Computed values

| Compound | System | Method | Result |
|---|---|---|---|
| gaseous ZnF | - | PBE0-D3(BJ) | central-atom-to-ligand Zn-F distance 1.776 Å; intrinsic atomic orbital partial charge on the central zinc 0.84 e; Bader charge of the central Zn atom 0.71 e |
| gaseous ZnFI | name: fluoroiodozinc | ωB97X-D3(BJ) | distance between the zinc and fluorine atoms 1.751 Å; distance between the zinc and iodine atoms 2.381 Å; bond angle ∠(F–Zn–I) 180 degrees |
| TS of the ligand exchange MoF6(g) + Zn(C2H5)2(g) → Mo(C2H5)F5(g) + Zn(C2H5)F(g) | on the singlet potential energy surface | ωB97X-D3(BJ) | forming Zn–F bond length 2.41 Å; forming-bond Zn-F Mayer BO 0.05 |
| gaseous ZnFBr | name: bromofluorozinc | ωB97X-D3(BJ) | distance between the zinc and fluorine atoms 1.747 Å; distance between the zinc and bromine atoms 2.207 Å; bond angle ∠(Br–Zn–F) 180 degrees |